PBEsol on HSE06 geometries run on rutile TiO2 in P42/mnm, F on O's site, charge 0, spin 1/2, about Cs symmetry, nucleus: Ti with 6 O at 1.91 to 2.03 Å, 3.54 Å from the atom with the most spin (remark: hardly checked against measurements for such a metal; the orbital term is left out, and may be large) finished: axial component of the ⁴⁷Ti hyperfine tensor, (A∥ − a_iso)/2 = -0.51 MHz